Calculated properties

Compound	Space group	Method	Remark	Result
Ge2 K1 O6 Y1	C2/c, no. 15	hybrid DFT (HSE06)	-	calculated least direct gap 5.49 eV; calculated band gap with spin-orbit coupling 5.49 eV
Rb2Ca(CO3)2	R-3m	hybrid DFT (HSE06)	-	calculated least direct gap 6.38 eV; calculated band gap with spin-orbit coupling 6.38 eV
In2 P2 Sr1	R-3m, no. 166	r2SCAN+rVV10	-	calculated least direct gap 0.70 eV
CsCr3O8	Pnma	hybrid DFT (HSE06)	-	calculated least direct gap 3.11 eV
H1 N1 Pa2 Te2	Ibam, no. 72	hybrid DFT (HSE06)	-	calculated least direct gap 0.57 eV
Ga1 Mo4 S8	R3m, no. 160	hybrid DFT (HSE06)	-	calculated least direct gap 1.10 eV
Np1 O4 Rb2	I4/mmm, no. 139	hybrid DFT (HSE06)	-	calculated least direct gap 3.47 eV
Br8 Na2 Os1 Tl1	P2/m, no. 10	hybrid DFT (HSE06)	-	calculated least direct gap 1.03 eV
C12H12Br4CuN2	P-1, no. 2	hybrid DFT (HSE06)	-	calculated least direct gap 3.18 eV
P4 Pd1 Si4	P1, no. 1	hybrid DFT (HSE06)	-	calculated least direct gap 0.72 eV; calculated band gap with spin-orbit coupling 0.27 eV; calculated least direct gap with spin-orbit coupling 0.71 eV
Cr3 Li4 Nb2 O16 V3	Cm, no. 8	r2SCAN+U	-	calculated least direct gap 1.30 eV
Ca1 O9 Ti4	P4/n, no. 85	hybrid DFT (HSE06)	-	calculated least direct gap 4.37 eV; calculated band gap with spin-orbit coupling 4.35 eV
Cs2TaBr2Cl4	I4/mmm	hybrid DFT (HSE06)	-	calculated least direct gap 1.19 eV
Ba1 Cl5 Ni1	Immm, no. 71	hybrid DFT (HSE06)	-	calculated least direct gap 1.70 eV
Ca1 Cu2 F9 Tl3	P-3m1, no. 164	hybrid DFT (HSE06)	-	calculated least direct gap 3.44 eV
C19H10BrCl3O	P-1	r2SCAN+rVV10	-	calculated least direct gap 2.44 eV
As1 Cl1 O2 Pb1	P2_12_12_1, no. 19	hybrid DFT (HSE06)	-	calculated least direct gap 4.48 eV; calculated band gap with spin-orbit coupling 3.93 eV; calculated least direct gap with spin-orbit coupling 3.93 eV
TiVI6	P-31m	hybrid DFT (HSE06)	-	calculated least direct gap 1.42 eV; calculated band gap with spin-orbit coupling 1.28 eV
Ca1 F6 Mn1 Zn1	P-31c, no. 163	hybrid DFT (HSE06)	-	calculated least direct gap 5.18 eV
Br6 Cs1 Mg1 V1	C2, no. 5	hybrid DFT (HSE06)	-	calculated least direct gap 2.69 eV
Cr1 F2 K5 O4	Amm2, no. 38	r2SCAN+U	-	calculated least direct gap 0.80 eV
F6 Fe1 Pd1 Rb1	P312, no. 149	hybrid DFT (HSE06)	-	calculated least direct gap 4.16 eV
Mg1 Sb4 Se7	P-3m1, no. 164	hybrid DFT (HSE06)	-	calculated least direct gap 0.51 eV; calculated band gap with spin-orbit coupling 0.37 eV; calculated least direct gap with spin-orbit coupling 0.37 eV
Ag1 Ba2 In1 Te5	Cmc2_1, no. 36	hybrid DFT (HSE06)	-	calculated least direct gap 0.99 eV; calculated band gap with spin-orbit coupling 0.88 eV; calculated least direct gap with spin-orbit coupling 0.90 eV
Cu2 S2 Se1 Te1	Cmc2_1, no. 36	hybrid DFT (HSE06)	-	calculated least direct gap 0.98 eV; calculated band gap with spin-orbit coupling 0.86 eV; calculated least direct gap with spin-orbit coupling 0.95 eV
Co1 Cu2 O7 Ra2 Y1	Pmmm, no. 47	r2SCAN+U	-	calculated least direct gap 0.47 eV; calculated band gap with spin-orbit coupling 0.33 eV
yttrium sulfofluoride	R-3m, no. 166	hybrid DFT (HSE06)	-	calculated least direct gap 4.16 eV; calculated band gap with spin-orbit coupling 3.35 eV
Ni2 Pt1 S6	C2/m, no. 12	hybrid DFT (HSE06)	-	calculated least direct gap 0.82 eV; calculated band gap with spin-orbit coupling 0.57 eV; calculated least direct gap with spin-orbit coupling 0.82 eV
La1 O8 Sb2 Y1	I-4, no. 82	hybrid DFT (HSE06)	-	calculated least direct gap 4.46 eV; calculated band gap with spin-orbit coupling 4.44 eV; calculated least direct gap with spin-orbit coupling 4.44 eV
RbMgRuCl6	P312	r2SCAN+rVV10	-	calculated least direct gap 0.69 eV
Ba1 Cl4 Pb1	P4/mmm, no. 123	r2SCAN+rVV10	-	calculated least direct gap 4.03 eV; calculated band gap with spin-orbit coupling 3.17 eV
Er1 O4 Sb1	P2_1/c, no. 14	hybrid DFT (HSE06)	4f levels left out	calculated least direct gap 4.43 eV; calculated band gap with spin-orbit coupling 4.31 eV; calculated least direct gap with spin-orbit coupling 4.42 eV